Computed values

formula, symmetry, functional, elastic stiffness constant C11 [GPa], elastic stiffness constant C12 [GPa], elastic stiffness constant C13 [GPa], elastic stiffness constant C33 [GPa], elastic stiffness constant C44 [GPa], elastic stiffness constant C66 [GPa]
SrRhPtSi2, I-4m2, r²SCAN, 182, 54.8, 73.4, 130, 86.0, 13.3